Calculated properties

compound & system & theory & remark & H-Cl distance at the transition state (a bond that the reaction forms) [Å] & As-O distance at the transition state (a bond that the reaction forms) [Å] & O-H distance at the transition state (a bond that the reaction breaks) [Å] & As-Cl distance at the transition state (a bond that the reaction breaks) [Å] & lower bound on the transition state's imaginary frequency [cm-1] \\
\hline
hydroxylated monoclinic HfO₂(1̄11) surface bearing 2.3 terminal OH and 2.3 bridging OH per nm² & reaction O-H* + AsCl3 → O-AsCl2* + HCl (first ligand exchange), simulation box cross-sectional area: 1.31 nm2 & r²SCAN+rVV10 & the reference surface relaxed to a lower form; the surface rearranged as it relaxed & 1.52 & 1.73 & 1.26 & 2.91 & 362 \\